DFT results

crystal & space group & case & functional & remark & result & experiment \\
\hline
GaIn$_5$P$_5$Sb & No. 156 & Sn-on-Ga substitution, on 1 of 4 sublattice sites & vdW-DF & - & calculated maximum bandgap in the neighbourhood of the Fermi energy 0.325 eV; calculated energy of the lowest unoccupied state relative to the highest occupied state 0.000 eV & - \\
C & R-3m & sheet, 5 layers & rev-vdW-DF2 & - & cleavage energy E$_{cl}$ 0.39 J/m^2 & - \\
beta-Pd$_3$Mg & No. 221 & - & MACE-MPA-0 (machine-learned potential) & - & ΔH$_f$ -0.48 eV/atom & - \\
NbWTi2O8 & Pm & - & DFT (r2SCAN) & - & lattice constant a 4.765 Å; b lattice parameter 2.899 Å; cell parameter along the c axis 9.521 Å & - \\
InSb (indium(III) antimonide) & - & (110) surface plane, 14.1 Å thick film & WC & - & calculated bandgap energy 0.38 eV & bulk InSb (sphalerite, F-43m): band gap 0.18 eV (at Γ) \\
WSeTe & - & Nb-on-W substitution in a sheet, on 1 of 12 sublattice sites & WC & - & work function Φ 5.17 eV & - \\
CsRbSb2O6 & Fm-3m & Tl substituting for Rb, 1 in 4 & r2SCAN+rVV10 & doubtful & density of electronic states g(E) within roughly 0.4 eV on either side of the Fermi level 0.084 states/eV per atom & - \\
NaSbSeTe & No. 160 & (11-20) surface plane, 8.4 Å thick film & HSE06@PBE & - & electron affinity 3.27 eV & - \\
BiSbS$_3$ & No. 8 & - & DFT (r2SCAN) & - & harmonic mean of the directional hole effective masses 2.083 m_0 & - \\
InGaSb2 & Cm & - & DFT (r2SCAN) & - & density of electronic states g(E) within roughly 0.4 eV on either side of the Fermi level 0.350 states/eV per atom & - \\
Sn$_2$ZrBa$_3$O$_9$ & No. 123 & neutral Sn monovacancy, 30-atom host supercell, chemical potentials taken from the elemental phases & DFT (PBE) & doubtful: it includes the strain energy of another functional's geometry & defect formation energy 9.60 eV & - \\
AlIn3P2AsSb & Pmm2 & - & DFT (PBEsol) & - & bulk modulus K 60 GPa & - \\
NaCl-type scandium monoantimonide & - & (001) surface plane, 5.9 Å thick film & DFT (PBE) & doubtful & density of electronic states g(E) within roughly 0.2 eV on either side of the Fermi level 0.147 states/eV per atom & - \\
Si$_2$GeO$_6$ & No. 21 & - & DFT (r2SCAN) & doubtful: the cell and its end members may not have kept one structure & E$_{mix}$ (ref. SiO$_2$ and GeO$_2$, both P6222) 3.122 meV per atom & - \\
Ge (germanium) & No. 194 & (10-11) surface plane, 9.3 Å thick film & DFT (PBEsol) & - & nearest-neighbor distance averaged over all atoms 2.791 Å; slab thickness d between the centres of the outermost atoms 7.596 Å; minimum distance between any two atoms 2.729 Å & - \\
GeC (germanium carbide) & No. 194 & 2D sheet, 2 ML & rev-vdW-DF2 & - & ionisation energy 5.13 eV & - \\